First-principles data

| Compound | Case | Theory | Remark | Result |
|---|---|---|---|---|
| c-boron nitride | H interstitial, charge 0, spin 1/2, about C3v symmetry, nucleus: B with 4 N at 1.56 to 1.58 Å, 2.59 Å from the atom with the most spin, mean of 6 alike | r²SCAN on HSE06 geometries | in a test radical the isotropic part was over 25% off the all-electron value | isotropic component of the boron-11 hyperfine interaction 5.21 MHz; axial part b of the boron-11 hyperfine tensor (where A∥ = a + 2b) 0.97 MHz |
| 4H-silicon carbide | B at the C position next to B at the Si position, 4H polytype, charge -1, spin 1/2, on the hexagonal site of Si and the quasi-cubic site of C, about Cs symmetry, nucleus: B with 3 C at 1.69 to 1.70 Å, part of the defect, 2.05 Å from the atom with the most spin | PBEsol on HSE06 geometries | - | isotropic component of the boron-11 hyperfine interaction 11.0 MHz; axial part b of the boron-11 hyperfine tensor (where A∥ = a + 2b) 14.2 MHz; nuclear quadrupole coupling constant of ¹¹B 1.53 MHz; local spin population from Voronoi analysis 0.180 electrons |